{"compound": "Ga substituting for Si near the SiO2/GaN interfaces on both polar faces", "system": "interface 2, GaN (000-1) (N face)/amorphous SiO2, d = 1.3 Å into the SiO2, site bonded to 1 N + 3 O atoms", "method": "HSE06", "remark": "one site in one model; a metastable level; this method missed its lab check", "trap energy E_T − E_V for the 0/-1 transition, with respect to the GaN valence band [eV]": 0.72, "E_CBM(GaN) − ε(0/-1) [eV]": 2.49, "0/-1 trap level above the valence band edge of amorphous SiO2 [eV]": 1.76, "trap depth below the conduction band of amorphous SiO2, 0/-1 transition [eV]": 5.71}
{"compound": "hydroxylated hexagonal La2O3(0001) at a coverage of 10.0 OH per nm²", "system": "reaction O-H* + O-Ti(NMe2)3* → (O)2Ti(NMe2)2* + HNMe2 (later ligand exchange; following O-H* + Ti(NMe2)4 → O-Ti(NMe2)3* + HNMe2; the grafted Ti is bonded to one O and one OH of the surface), slab model with a 1.20 nm² lateral cell", "method": "r2SCAN+rVV10", "remark": "not checked against measurements; other bonds change too", "E_rxn to fully separated products [eV]": 0.06}